## OH/NH-covered β-Si3N4(0001), with 6.0 OH nm⁻² and 6.0 NH nm⁻², inhibitor layer of (dimethylamino)trimethylsilane (bound by SiMe3(NMe2) + H* → SiC3H9* + C2H7N), 1.50 nm² supercell
r2SCAN+rVV10 results
remark: this method missed its lab check on layers' densities and losses; the slab has a lower form
θ_sat, until sites run out or further molecules gain over 0.5 eV less than the first: 2.0 molecules per nm²